Calculated properties

Task: estimate the B3LYP-D4/C-PCM result for the third transition state in the aqueous cleavage of the Si-Si bond of SiF3-SiH3 (a cluster model of silicon) by water (helped by NH3) (3 further explicit waters, etchant at 1 mol/L, associative path; at this point: 2 H transfers).
Answer: Si–Si distance to the leaving group 4.243 Å and unsigned wavenumber of the imaginary mode 1018 1/cm

Q: What does B3LYP-D4/C-PCM give for the second transition state in the aqueous cleavage of the Si-Si bond of Si(SiH3)F2-SiH3 (a cluster model of silicon) by OH⁻ (6 further explicit waters, etchant at 1 mol/L, associative path; at this point: Si-Si breaks) (remark: the vibrations don't confirm a saddle)?
A: The Si–Si distance to the leaving group is 3.242 Å and the unsigned wavenumber of the imaginary mode is 25 1/cm.

Task: estimate the B3LYP-D4/C-PCM result for the first transition state in the aqueous oxidation of the Si-Si bond of Si(OH)3-Si(SiH3)2GeH3 (a cluster model of SiGe) by HO2⁻ (3 further explicit waters, etchant at 1 mol/L, multistep oxidation; at this point: Si-O forms).
Answer: Si–Si distance to the leaving group 2.330 Å, unsigned wavenumber of the imaginary mode 124 1/cm, forming Si–O bond distance 2.364 Å and attack angle relative to the bond to the leaving group 75 °

Task: estimate the B3LYP-D4/C-PCM result for the first transition state in the aqueous cleavage of the Si-Si bond of SiF-Si at a corner of a ten-atom cage cut from silicon and capped with H, as on a (111) face (a cluster model of silicon) by HF2⁻ with NH4⁺ (3 further explicit waters, etchant at 1 mol/L, its parts already together, associative path; at this point: Si-F forms and H transfer).
Answer: Si–Si distance to the leaving group 2.399 Å, unsigned wavenumber of the imaginary mode 97 1/cm, forming Si–F bond distance 2.311 Å and attack angle relative to the bond to the leaving group 177 °

Q: What does B3LYP-D4/C-PCM give for the second transition state in the aqueous oxidation of the Si-Si bond of Si(OH)3-Si(OH)3 (a cluster model of silicon) by H2O2 (3 further explicit waters, etchant at 1 mol/L, multistep oxidation; at this point: Si-O forms, Si-Si breaks, O-O breaks and 2 H transfers)?
A: The Si–Si distance to the leaving group is 2.437 Å and the unsigned wavenumber of the imaginary mode is 428 1/cm.

Task: estimate the B3LYP-D4/C-PCM result for the first transition state in the aqueous cleavage of the Si-Si bond of SiH2(SiH3)-SiH3 (a cluster model of silicon) by HF2⁻ (4 further explicit waters, etchant at 1 mol/L, associative path; at this point: Si-F forms and 2 H transfers).
Answer: Si–Si distance to the leaving group 2.420 Å, unsigned wavenumber of the imaginary mode 135 1/cm, forming Si–F bond distance 2.094 Å and attack angle relative to the bond to the leaving group 177 °

Task: estimate the B3LYP-D4/C-PCM result for the first transition state in the aqueous cleavage of the Si-Si bond of SiF2-Si on an edge of a ten-atom cage cut from silicon and capped with H, as on a (100) face (a cluster model of silicon) by HF with H3O⁺ (3 further explicit waters, etchant at 1 mol/L, its parts already together, associative path; at this point: Si-F forms and H transfer).
Answer: Si–Si distance to the leaving group 2.346 Å, unsigned wavenumber of the imaginary mode 207 1/cm, forming Si–F bond distance 2.252 Å and attack angle relative to the bond to the leaving group 85 °

Q: What does B3LYP-D4/C-PCM give for the first intermediate in the aqueous cleavage of the Si-Si bond of Si(OH)3-SiH2F (a cluster model of silicon) by water (3 further explicit waters, in pure water, associative path; at this point: adduct)?
A: The Si–Si distance to the leaving group is 2.336 Å.

Task: estimate the B3LYP-D4/C-PCM result for the first transition state in the aqueous cleavage of the Si-Si bond of SiH2-Si on an edge of a ten-atom cage cut from silicon and capped with H, as on a (100) face (a cluster model of silicon) by NH2O⁻ (3 further explicit waters, etchant at 1 mol/L, associative path; at this point: Si-O forms).
Answer: Si–Si distance to the leaving group 2.338 Å, unsigned wavenumber of the imaginary mode 69 1/cm, forming Si–O bond distance 2.451 Å and attack angle relative to the bond to the leaving group 83 °

Q: What does B3LYP-D4/C-PCM give for the second intermediate in the aqueous cleavage of the Si-Si bond of Si(OH)3-Si(SiH3)(GeH3)2 (a cluster model of SiGe) by water (3 further explicit waters, in pure water, associative path; at this point: with the bond broken and a new group on the center)?
A: The Si–Si distance to the leaving group is 4.334 Å.

Task: estimate the B3LYP-D4/C-PCM result for the third intermediate in the aqueous cleavage of the Si-Si bond of SiF3-SiH(SiH3)2 (a cluster model of silicon) by F⁻ (3 further explicit waters, etchant at 1 mol/L, associative path; at this point: with the bond broken and a new group on the center).
Answer: Si–Si distance to the leaving group 5.240 Å, interatomic distance between Si and O in the new bond 1.705 Å and angle between the newly bound group and the leaving group at the reaction center 40 °

Task: estimate the B3LYP-D4/C-PCM result for the second transition state in the aqueous cleavage of the Si-Si bond of SiH2-SiH2 in the ring SiH2(SiH2)4 (a cluster model of amorphous silicon) by OH⁻ (3 further explicit waters, etchant at 1 mol/L, associative path; at this point: Si-Si breaks).
Answer: Si–Si distance to the leaving group 2.494 Å and unsigned wavenumber of the imaginary mode 104 1/cm

Task: estimate the B3LYP-D4/C-PCM result for the second intermediate in the aqueous cleavage of the Si-Si bond of Si(NH2)3-SiH3 (a cluster model of silicon-rich nitride) by water (3 further explicit waters, in pure water, associative path; at this point: with the bond broken and a new group on the center).
Answer: Si–Si distance to the leaving group 4.242 Å, interatomic distance between Si and O in the new bond 1.628 Å and angle between the newly bound group and the leaving group at the reaction center 41 °

Task: estimate the B3LYP-D4/C-PCM result for the second intermediate in the aqueous cleavage of the Si-Si bond of Si(NH2)3-SiH3 (a cluster model of silicon-rich nitride) by HF2⁻ (3 further explicit waters, etchant at 1 mol/L, associative path; at this point: adduct).
Answer: Si–Si distance to the leaving group 2.422 Å

Task: estimate the B3LYP-D4/C-PCM result for the second intermediate in the aqueous cleavage of the Si-Si bond of SiF3-Si(SiH3)(GeH3)2 (a cluster model of SiGe) by HF2⁻ (3 further explicit waters, etchant at 1 mol/L, associative path; at this point: adduct).
Answer: Si–Si distance to the leaving group 2.411 Å

Task: estimate the B3LYP-D4/C-PCM result for the intermediate in the aqueous cleavage of the Si-Si bond of SiH(SiH3)2-SiH3 (a cluster model of silicon) by HF2⁻ (no further explicit waters, etchant at 1 mol/L, direct path with no adduct; at this point: with the bond broken and a new group on the center).
Answer: Si–Si distance to the leaving group 3.685 Å, interatomic distance between Si and F in the new bond 1.664 Å and angle between the newly bound group and the leaving group at the reaction center 169 °